First-principles data

| Formula | Space group | Functional | Result |
|---|---|---|---|
| Cs₂GeVF₆ | No. 225 | r2SCAN+U | distance to the convex hull 190 meV/atom; calculated density 4.94 g cm⁻³ |
| FrLaMnSe3 | Cmcm | r2SCAN+rVV10 shifted to the HSE06 gap | n_a(589 nm) 2.40; refractive index along the b axis at 589 nm 2.22; refractive index n_c at 589 nm 2.43 |